At the DFT-HSE06 level, CdAu5P (P4/mmm) (remark: doubtful: it includes the strain energy of another functional's geometry) shows a formation energy of 0.04 eV per atom.